Simulation summary

LAK ΔSCF on r2SCAN geometries predicts that a Ga atom (with a share of the trapped electrons; neighbours O at 1.89, 1.90 and 1.95 Å; nearest metal Zn at 2.50 Å; 1.47 Å from the defect) at an O vacancy (charge 0; the missing O was bonded to 1 Ga and 2 Zn; nearest metals Ga at 1.5 Å, Zn at 1.5 Å, Zn at 2.2 Å, Ga at 3.2 Å and Ga at 3.6 Å) in amorphous InGaZnO4 (remark: not checked against measurements; a learned potential made the glass) has an E_B(Ga 2p) − ⟨E_B(Ga 2p, defect-free film)⟩ of -0.59 eV.
LAK ΔSCF on r2SCAN geometries gives a Ga atom (neighbours O at 1.88, 1.91, 1.94, 1.95 and 2.06 Å; nearest metal Ga at 2.71 Å) in amorphous-phase Ga2O3 (quenched, defect-free, sample ID 4) (remark: not checked against measurements; a learned potential made the glass) an E_B(Ga 2p) − ⟨E_B(Ga 2p, defect-free film)⟩ of 0.09 eV.